According to DFT (r2SCAN), a Ga atom (bonded to 4 O; 2.98 Å from the defect) at an O vacancy holding two H (charge 0; as two H on metals; the missing O was bonded to 2 In and 1 Ga; nearest metals In at 1.8 Å, Ga at 1.8 Å, In at 2.3 Å, Ga at 3.1 Å and Ga at 3.2 Å) in amorphous In-Ga-Zn oxide (In:Ga:Zn = 1:3:2) (remark: not checked against measurements; a learned potential made the glass; with the core hole its sign may differ) has an initial-state Ga 1s core-level binding energy shift relative to the Ga average in the defect-free film of -0.48 eV and an initial-state chemical shift of the Ga 1s XPS binding energy from the same atom's defect-free value of 0.04 eV.

According to ωB97M-V/SMD//B3LYP-D4 with 12 explicit outer waters plus a DLPNO-CCSD(T) correction found without them, the displacement of 2 H2O from aqueous [Co(H2O)6]³⁺ by one C2H8N2 to form [Co(C2H8N2)(H2O)4]³⁺ (ligand, in any protonation state: ethylenediamine) (remark: the same calculation in ωB97M-V/SMD missed its lab check; the method's mean absolute error on like measurements is 2.3 log units; a structure keeps a stray imaginary mode) has a log K for binding at 25 °C of 25.3.